Calculated properties

amorphous In-Zn oxide (In:Zn = 1:3), Zn atom (bonded to 4 O; 3.52 Å from the defect) (the lower in coupling of 2 such) at interstitial H (charge -1; as a hydroxyl; nearest metals Zn at 2.2 Å, Zn at 2.4 Å, Zn at 2.5 Å, Zn at 2.5 Å and Zn at 2.6 Å) | LAK on r2SCAN geometries (remark: such values missed their lab check; a learned potential made the glass; it may ionize in a larger cell; metals trap two of the electrons, and in HSE06 such forms are almost never as stable as charge +1) | ⁶⁷Zn NQCC (C_Q): -26.2 MHz
amorphous indium zinc oxide with an atomic In:Zn ratio of 2:1, Zn atom (bonded to 4 O; 2.39 Å from the defect) at interstitial H (charge -1; as a hydroxyl; nearest metals Zn at 2.4 Å, In at 2.8 Å, In at 2.9 Å, In at 3.0 Å and In at 3.1 Å) | LAK on r2SCAN geometries (remark: such values missed their lab check; a learned potential made the glass; metals trap two of the electrons, and in HSE06 such forms are almost never as stable as charge +1) | ⁶⁷Zn NQCC (C_Q): -26.7 MHz
amorphous Ga-Zn oxide (Ga:Zn = 2:1), Zn atom (bonded to 4 O; 3.45 Å from the defect) at interstitial H (charge +1; as a hydroxyl; nearest metals Ga at 2.3 Å, Zn at 2.5 Å, Zn at 2.5 Å, Ga at 2.9 Å and Ga at 3.1 Å) | r2SCAN (remark: such values missed their lab check; a learned potential made the glass) | ⁶⁷Zn NQCC (C_Q): 5.6 MHz | EFG tensor asymmetry: 0.73
a-InGaZnO (In:Ga:Zn = 2:1:3), Zn atom (bonded to 4 O; 3.80 Å from the defect) at an O vacancy holding one H (charge -1; as H on metal; the missing O was bonded to 3 In; nearest metals In at 2.1 Å, In at 2.6 Å, In at 2.6 Å, Ga at 2.6 Å and Ga at 3.1 Å) | r2SCAN (remark: such values missed their lab check; a learned potential made the glass; the structure isn't a minimum in HSE06; it may ionize in a larger cell; metals trap two of the electrons, and in HSE06 such forms are almost never as stable as charge +1) | ⁶⁷Zn NQCC (C_Q): -17.8 MHz | EFG tensor asymmetry: 0.68